First-principles data

compound, symmetry, case, method, remark, result
NiPt2, I4/mmm, "(100) facet, 6.8 Å thick", PBEsol, -, density of states within about 0.2 eV of the Fermi energy 1.739 states/eV per atom; spin polarization around the Fermi energy -35.00 %; largest local magnetic moment (spin contribution) 0.856 μB
Nb2ZrN, P4/nmm, "(100) facet, 9.8 Å thick", LDA, -, density of states within about 0.2 eV of the Fermi energy 0.904 states/eV per atom
SrPtAs, P-6m2, "(11-20) surface, 6.4 Å film", PBEsol, -, density of states within about 0.2 eV of the Fermi energy 0.887 states/eV per atom
PdRh2Ru, P4/mmm, "(110) facet, 5.7 Å thick", optB88-vdW, doubtful, density of states within about 0.2 eV of the Fermi energy 1.292 states/eV per atom
Au3SrSi2, C2/m, "(100) facet, 14.6 Å thick", PBEsol, doubtful, density of states within about 0.2 eV of the Fermi energy 0.293 states/eV per atom
In2Te, C2/m, "(110) facet, 12.4 Å thick", HSE06, -, density of states within about 0.2 eV of the Fermi energy 0.269 states/eV per atom
Sc2W2C3, C2/m, "(110) surface, 9.1 Å film", r2SCAN+SOC, -, density of states within about 0.2 eV of the Fermi energy 0.534 states/eV per atom
HfCo6Zn5, -, "(010) film, about 12 Å thick ({110} on the underlying cubic axes), with In for the outermost Zn", WC, -, density of states within about 0.2 eV of the Fermi energy 1.197 states/eV per atom
ordered Rb0.5K0.5N2, C2/m, -, r2SCAN, -, density of states within about 0.2 eV of the Fermi energy 0.579 states/eV per atom
CuSr2, I4/mmm, "(101) facet, 11.0 Å thick", HISS, -, density of states within about 0.2 eV of the Fermi energy 0.722 states/eV per atom
MnNb8, I4/mmm, -, optPBE-vdW, -, density of states within about 0.2 eV of the Fermi energy 1.183 states/eV per atom
PdBiSe, P213, "(001) surface, 12.8 Å film", MGGAC, -, density of states within about 0.2 eV of the Fermi energy 0.347 states/eV per atom
Zn5Co2La, -, "(010)-oriented slab, thickness: approx. 7 Å, indexing: ordered cell, substitution: Ag for outermost Zn", PBEsol, doubtful, density of states within about 0.2 eV of the Fermi energy 0.691 states/eV per atom
Sn6CuNi, R-3, -, r2SCAN, doubtful, density of states within about 0.2 eV of the Fermi energy 0.350 states/eV per atom
TiIrAl2, I-4m2, "(100) surface, 11.7 Å film", PBEsol, -, density of states within about 0.2 eV of the Fermi energy 0.511 states/eV per atom
GaZnPdRu, F-43m, "(110) facet, 4.2 Å thick", r2SCAN, -, density of states within about 0.2 eV of the Fermi energy 0.800 states/eV per atom
RuTa2Sc, Immm, -, r2SCAN+SOC, -, density of states within about 0.2 eV of the Fermi energy 0.740 states/eV per atom; average Fermi velocity 3.708 10⁵ m/s
Ni2IrLa, R3m, "(11-20) facet, 4.2 Å thick", HSE06, -, density of states within about 0.2 eV of the Fermi energy 0.465 states/eV per atom
In2ZnIr, P6_3/mmc, "(0001) facet, 8.6 Å thick", HSE12, -, density of states within about 0.2 eV of the Fermi energy 0.347 states/eV per atom
ZnCuMg4, I422, "(100) facet, 16.4 Å thick", r2SCAN, doubtful, density of states within about 0.2 eV of the Fermi energy 0.404 states/eV per atom
Ta3W4Cr, P4/mmm, "(110) surface, 6.7 Å film", HSE06, -, density of states within about 0.2 eV of the Fermi energy 0.706 states/eV per atom
A15 W, -, "(110) facet, 8.0 Å thick", PBEsol, -, density of states within about 0.2 eV of the Fermi energy 1.054 states/eV per atom
SnRh2Ba, P6_3/mmc, "(10-10) facet, 11.8 Å thick", r2SCAN, -, density of states within about 0.2 eV of the Fermi energy 0.706 states/eV per atom
GaPd2Y, -, "(100)-oriented slab, ca. 7 Å thick, outermost gallium exchanged for aluminum", HSE06, -, density of states within about 0.2 eV of the Fermi energy 0.536 states/eV per atom
ScSbSe, P4/nmm, "(110) surface, 5.4 Å film", LDA, doubtful, density of states within about 0.2 eV of the Fermi energy 0.616 states/eV per atom
GaRuSr, -, "(101)-oriented slab, film thickness ~8 Å, plane indexed on the ordered lattice", r2SCAN, doubtful, density of states within about 0.2 eV of the Fermi energy 0.436 states/eV per atom
Mg4ZnIn5, P4/mmm, "(110) surface, 4.5 Å film", HSE06, doubtful, density of states within about 0.2 eV of the Fermi energy 0.431 states/eV per atom
CaCuAl, I4/mmm, "(100) surface, 8.6 Å film", r2SCAN, doubtful, density of states within about 0.2 eV of the Fermi energy 0.427 states/eV per atom
CuSc2Se, Cmcm, "(110) facet, 10.8 Å thick", HSE06, -, density of states within about 0.2 eV of the Fermi energy 0.464 states/eV per atom
Mo2ZrSe4Te2, Cm, "freestanding sheet, layer count 2", r2SCAN, -, density of states within about 0.2 eV of the Fermi energy 0.421 states/eV per atom
AlCuPd2, I4/mmm, "(100) facet, 6.0 Å thick", r2SCAN, doubtful, density of states within about 0.2 eV of the Fermi energy 0.260 states/eV per atom
NbW3S8, Pm, "sheet, 2 layers", rVV10, -, density of states within about 0.2 eV of the Fermi energy 0.318 states/eV per atom